First-principles data

[r2SCAN+rVV10] LiSc2Po2Te2 (P-3m1), (0001) slab: work function = 5.99 eV
[our DFT code (PBE-D4)] CAN-SiO2 (285 K, 1.5 bar), 20% Xe in Kr, desorption at 0.02 bar: working capacity = 0.0121 mmol/g
[r2SCAN] Hf4OS (P6_3/mmc), (0001) slab, different surface termination: surface energy = 1.39 J/m2
[r2SCAN+rVV10] AgNbSe3 (Cmcm): formation energy = -0.65 eV/atom
[r2SCAN+rVV10] TlPb2F7 (C2/m), (31-1) slab (remark: perhaps lowered by a distortion): surface energy = 0.47 J/m2
[r2SCAN] BaSrAuSn (F-43m), (110) surface: surface energy = 0.38 J/m2
[our DFT code (PBE)] NiSi2 on Si, type B, 1/3 As in plane 2, doped to 1.95 × 10²⁰ cm⁻³: electron barrier = -0.142 eV, work of separation = 2.06 J/m², Fermi level's depth in the slab's own bands = 0.14 eV, log10 of the p-type contact resistivity = -7.70 Ω cm²
[r2SCAN+rVV10] K4TeI2 (P-3m1): formation energy = -1.36 eV/atom
[HSE06+D3] ScOI (scandium oxyiodide) (C2/m): net magnetic moment = 0.00 μB/atom
[r2SCAN+rVV10] Be9H4O7 (I-4m2): formation energy = -2.09 eV/atom
[r2SCAN] NaCl-type thorium monosulfide: surface energy of the lowest termination of the easiest face = 0.95 J/m², work function of the lowest termination of the easiest face = 2.04 eV
[r2SCAN+D4] Bi3O3SBr (Pmn2_1): formation energy = -1.16 eV/atom
[r2SCAN] YCoGa2 (Cmcm): density = 6.92 g/cm³, energy above competing phases = 75 meV/atom, cohesive energy = 4.14 eV/atom, states at Fermi level = 0.61 per eV per atom
[r2SCAN] Ti5NiSb2 (I4/mcm), (100) slab: surface energy = 1.24 J/m2
[RPBE] DyZrSb (I4/mmm), (001) surface: adsorption energy of N by RPBE = 0.34 eV
[our DFT code (PBEsol)] Al2O3: the α-Al2O3(0001) surface with 1 Cl, 1 F and 2 H added, and 1 O removed, structure 382138: energy from the start = -0.14 eV
[VASP (r2SCAN)] strained Si:B (N_B = 4×10¹⁴ cm⁻³, ε = +0.45%) (remark: the next with an even envelope): splitting to the next level = 25.8 meV
[VASP (PBEsol, Makov-Payne)] strained Al39Ga9N48:Ge with ε = −1.5%: (+/−) depth = 0.154 eV, correlation energy U = -0.203 eV, optical ionisation energy = 1.78 eV
[r2SCAN+rVV10] Sr2ZnN2 (I4/mmm), (110) slab: ionisation energy by the slab's functional = 3.31 eV, electron affinity by the slab's functional = 2.20 eV
[r2SCAN] Ce2N2Te (I4/mmm), (103) slab: surface energy = 0.76 J/m2
[r2SCAN] SrCa2Sb2 (Pnma): formation energy = -1.20 eV/atom
[r2SCAN] Ca2TiSnO6 (P21/c): formation energy = -2.96 eV/atom
[HSE06] Cs2NaSbCl6 double perovskite: calculated band gap = 3.88 eV
[HSE06] Mg4TeSe2S (P-4m2): calculated least direct gap = 3.05 eV